Simulation summary

Formula  Case  Functional  Remark  Result
(110) surface of silicon covered by chlorine atoms  band of the antisymmetric Si-Cl stretch of Cl bonded to Si (2 modes per cell) at the reacting site after the step SiCl2(g) + Cl* → SiCl3* (at a surface Si atom), lateral cell size 1.3 nm²  PBEsol  not checked against measurements; the product may have lower forms; rough, from few k-points  total in-plane IR intensity per cell (both components added) 380 km/mol
SiO2 (amorphous, surface OH: 4.1 nm⁻²)  band of the antisymmetric Si-C stretch of CH3 bonded to Si (mixed with the rock of CH3 bonded to Si; skeletal bend at Si bonded to two C, N and O; one mode per cell) at the reacting site after the step O-H* + SiMe3(NMe2) → O-SiMe2(NMe2)* + CH4, lateral cell size 1.5 nm²  r2SCAN+rVV10  not checked against measurements; one small patch, and a learned potential made the glass; noisy force constants; the product may have lower forms  surface-normal component of the infrared intensity per cell 0.7 km/mol
amorphous Si3N4 with 4.3 F and 4.3 NH per nm²  band of the bend of NH bonded to two Si (the lower in wavenumber of 2 such; one mode per cell), lateral cell size 1.2 nm²  r2SCAN+rVV10  not checked against measurements; one small patch, and a learned potential made the glass  surface-normal component of the infrared intensity per cell 0.8 km/mol
hydroxylated (-111) surface of monoclinic HfO2 with 2.3 terminal OH/nm² and 2.3 bridging OH/nm²  band of the bend of OH bonded to two Hf (the higher in wavenumber of 2 such; one mode per cell) at the reacting site before the step O-H* + ZnEt2 → O-ZnEt* + C2H6, lateral cell size 1.3 nm²  PBEsol  not checked against measurements  surface-normal component of the infrared intensity per cell 0.0 km/mol